Simulation summary

Task: estimate the HSE06@PBE result for lithium tin trichloride [R3c].
Answer: theoretical largest energy gap near the Fermi level 4.398 eV and theoretical energy separation between the highest filled and lowest empty states 4.398 eV

Task: estimate the GGA-PBEsol result for a Pb dopant on a Sc site in ordered In0.5Sc0.5N [P4/mmm] (site fraction 1/8).
Answer: theoretical largest energy gap near the Fermi level 0.430 eV and theoretical energy separation between the highest filled and lowest empty states 0.000 eV

Q: What does WC give for ordered Ga0.8Al0.2P0.8As0.2 [Cm]?
A: The theoretical largest energy gap near the Fermi level is 1.230 eV and the theoretical energy separation between the highest filled and lowest empty states is 1.230 eV.

Task: estimate the revPBE+D3(BJ) result for a Cl dopant on a Se site in CdZn2S2Se [Imm2] (site fraction 1/5).
Answer: theoretical largest energy gap near the Fermi level 1.227 eV and theoretical energy separation between the highest filled and lowest empty states 0.000 eV